compound & symmetry & functional & largest clamped electro-optic coefficient [pm/V] & largest n³r at constant strain [pm/V] & maximum ratio of clamped n³r to the dielectric constant in the field direction [pm/V] \\
\hline
AgCd$_{2}$AlS$_{4}$ & I$\bar{4}$2m & at 0 K, r2SCAN+rVV10 & 2.86 & 35.3 & 4.20 \\